Crystal  Symmetry  Theory  High-frequency dielectric constant ε_∞ (r2SCAN)
Be1 Mg1 Se2  I-42d  DFT (r2SCAN)  4.94